Simulation summary

* tetragonal Ca$_4$MgIn$_5$ in P4/mmm, #123: r²SCAN 400–700 nm absorption cross section per volume of a sphere in water in the small-particle limit 22 μm²/μm³, 700–1350 nm absorption cross section per volume of a sphere in water in the small-particle limit 4.2 μm²/μm³
* monoclinic Zr$_3$Cu$_2$Si$_4$ in C2/m, #12: r²SCAN 400–700 nm absorption cross section per volume of a sphere in water in the small-particle limit 13 μm²/μm³, 700–1350 nm absorption cross section per volume of a sphere in water in the small-particle limit 5.0 μm²/μm³
* tetragonal CeRuSi in P4/nmm, #129: r²SCAN 400–700 nm absorption cross section per volume of a sphere in water in the small-particle limit 14 μm²/μm³, 700–1350 nm absorption cross section per volume of a sphere in water in the small-particle limit 5.7 μm²/μm³
* orthorhombic LaIr$_5$Si$_2$ in Immm, #71: r²SCAN 400–700 nm absorption cross section per volume of a sphere in water in the small-particle limit 15 μm²/μm³, 700–1350 nm absorption cross section per volume of a sphere in water in the small-particle limit 5.0 μm²/μm³
* hexagonal LaCu$_3$Au$_2$ in P6/mmm, #191: r²SCAN 400–700 nm absorption cross section per volume of a sphere in water in the small-particle limit 24 μm²/μm³, 700–1350 nm absorption cross section per volume of a sphere in water in the small-particle limit 5.6 μm²/μm³
* tetragonal Sc$_4$GeS$_3$ in I4/mmm, #139: r²SCAN 400–700 nm absorption cross section per volume of a sphere in water in the small-particle limit 19 μm²/μm³, 700–1350 nm absorption cross section per volume of a sphere in water in the small-particle limit 15 μm²/μm³
* rhombohedral Ir$_3$AuBi$_8$ in R-3, #148: r2SCAN+rVV10 400–700 nm absorption cross section per volume of a sphere in water in the small-particle limit 11 μm²/μm³, 700–1350 nm absorption cross section per volume of a sphere in water in the small-particle limit 3.4 μm²/μm³
* tetragonal Sc$_5$Rh$_4$Pd in P4/mmm, #123: r²SCAN 400–700 nm absorption cross section per volume of a sphere in water in the small-particle limit 24 μm²/μm³, 700–1350 nm absorption cross section per volume of a sphere in water in the small-particle limit 6.2 μm²/μm³
* monoclinic Ca$_2$Ir$_2$InGa$_3$ in Cm, #8: r²SCAN 400–700 nm absorption cross section per volume of a sphere in water in the small-particle limit 21 μm²/μm³, 700–1350 nm absorption cross section per volume of a sphere in water in the small-particle limit 5.9 μm²/μm³
* cubic La$_3$PI$_3$ in I4$_1$32, #214: r2SCAN+rVV10 400–700 nm absorption cross section per volume of a sphere in water in the small-particle limit 15 μm²/μm³, 700–1350 nm absorption cross section per volume of a sphere in water in the small-particle limit 18 μm²/μm³
* cubic ScIrPdZn in F-43m, #216: r²SCAN 400–700 nm absorption cross section per volume of a sphere in water in the small-particle limit 22 μm²/μm³, 700–1350 nm absorption cross section per volume of a sphere in water in the small-particle limit 4.2 μm²/μm³
* orthorhombic ZrAsTe in Immm, #71: r²SCAN 400–700 nm absorption cross section per volume of a sphere in water in the small-particle limit 9.9 μm²/μm³, 700–1350 nm absorption cross section per volume of a sphere in water in the small-particle limit 4.7 μm²/μm³
* Y4Ni3Cu in Pmm2: r²SCAN 400–700 nm absorption cross section per volume of a sphere in water in the small-particle limit 20 μm²/μm³, 700–1350 nm absorption cross section per volume of a sphere in water in the small-particle limit 5.4 μm²/μm³
* orthorhombic Ta$_6$RhIr$_5$ in Immm, #71: r²SCAN 400–700 nm absorption cross section per volume of a sphere in water in the small-particle limit 8.5 μm²/μm³, 700–1350 nm absorption cross section per volume of a sphere in water in the small-particle limit 8.4 μm²/μm³
* cubic MgTiCoPt in F-43m, #216: r²SCAN 400–700 nm absorption cross section per volume of a sphere in water in the small-particle limit 11 μm²/μm³, 700–1350 nm absorption cross section per volume of a sphere in water in the small-particle limit 4.1 μm²/μm³
* CaBi2TeO8 in Cmmm: r²SCAN 400–700 nm absorption cross section per volume of a sphere in water in the small-particle limit 9.5 μm²/μm³, 700–1350 nm absorption cross section per volume of a sphere in water in the small-particle limit 14 μm²/μm³
* orthorhombic SrIrZn in Imma, #74: r²SCAN 400–700 nm absorption cross section per volume of a sphere in water in the small-particle limit 20 μm²/μm³, 700–1350 nm absorption cross section per volume of a sphere in water in the small-particle limit 5.8 μm²/μm³
* tetragonal Re$_2$Al in I4/mmm, #139: r²SCAN 400–700 nm absorption cross section per volume of a sphere in water in the small-particle limit 5.3 μm²/μm³, 700–1350 nm absorption cross section per volume of a sphere in water in the small-particle limit 4.1 μm²/μm³
* orthorhombic Cu$_2$GeTe$_2$S in Imm2, #44: r²SCAN 400–700 nm absorption cross section per volume of a sphere in water in the small-particle limit 12 μm²/μm³, 700–1350 nm absorption cross section per volume of a sphere in water in the small-particle limit 8.6 μm²/μm³
* La5BiS4 in I4/mmm: r2SCAN+rVV10 400–700 nm absorption cross section per volume of a sphere in water in the small-particle limit 23 μm²/μm³, 700–1350 nm absorption cross section per volume of a sphere in water in the small-particle limit 23 μm²/μm³
* orthorhombic LaIn$_5$ in Immm, #71: r²SCAN 400–700 nm absorption cross section per volume of a sphere in water in the small-particle limit 11 μm²/μm³, 700–1350 nm absorption cross section per volume of a sphere in water in the small-particle limit 2.5 μm²/μm³
* monoclinic Ca$_2$Rh$_2$Zn$_3$Ga in Cm, #8: r²SCAN 400–700 nm absorption cross section per volume of a sphere in water in the small-particle limit 20 μm²/μm³, 700–1350 nm absorption cross section per volume of a sphere in water in the small-particle limit 5.0 μm²/μm³
* tetragonal Zr$_2$Pt$_2$Au in P4/mbm, #127: r²SCAN 400–700 nm absorption cross section per volume of a sphere in water in the small-particle limit 14 μm²/μm³, 700–1350 nm absorption cross section per volume of a sphere in water in the small-particle limit 6.3 μm²/μm³
* monoclinic Ag$_2$Sn in C2/m, #12: r²SCAN 400–700 nm absorption cross section per volume of a sphere in water in the small-particle limit 14 μm²/μm³, 700–1350 nm absorption cross section per volume of a sphere in water in the small-particle limit 2.4 μm²/μm³
* PdCuAs in I4mm: r²SCAN 400–700 nm absorption cross section per volume of a sphere in water in the small-particle limit 17 μm²/μm³, 700–1350 nm absorption cross section per volume of a sphere in water in the small-particle limit 6.5 μm²/μm³
* tetragonal CaSc$_2$GaO in P4/mmm, #123: r²SCAN 400–700 nm absorption cross section per volume of a sphere in water in the small-particle limit 18 μm²/μm³, 700–1350 nm absorption cross section per volume of a sphere in water in the small-particle limit 3.7 μm²/μm³
* tetragonal La$_2$Cu$_3$Ga$_5$ in P-4m2, #115: r²SCAN 400–700 nm absorption cross section per volume of a sphere in water in the small-particle limit 14 μm²/μm³, 700–1350 nm absorption cross section per volume of a sphere in water in the small-particle limit 4.6 μm²/μm³
* tetragonal Ca$_2$Pd$_4$Ga$_3$Ge in P-4m2, #115: r²SCAN 400–700 nm absorption cross section per volume of a sphere in water in the small-particle limit 32 μm²/μm³, 700–1350 nm absorption cross section per volume of a sphere in water in the small-particle limit 3.5 μm²/μm³
* tetragonal HfCuAg in P4/nmm, #129: r²SCAN 400–700 nm absorption cross section per volume of a sphere in water in the small-particle limit 15 μm²/μm³, 700–1350 nm absorption cross section per volume of a sphere in water in the small-particle limit 5.2 μm²/μm³
* BaCaAu3 in Cmcm: r²SCAN 400–700 nm absorption cross section per volume of a sphere in water in the small-particle limit 27 μm²/μm³, 700–1350 nm absorption cross section per volume of a sphere in water in the small-particle limit 10 μm²/μm³
* orthorhombic ZrAl in Pbcm, #57: r²SCAN 400–700 nm absorption cross section per volume of a sphere in water in the small-particle limit 16 μm²/μm³, 700–1350 nm absorption cross section per volume of a sphere in water in the small-particle limit 4.7 μm²/μm³
* tetragonal MgFePd$_2$ in P4/mmm, #123: r²SCAN 400–700 nm absorption cross section per volume of a sphere in water in the small-particle limit 20 μm²/μm³, 700–1350 nm absorption cross section per volume of a sphere in water in the small-particle limit 4.2 μm²/μm³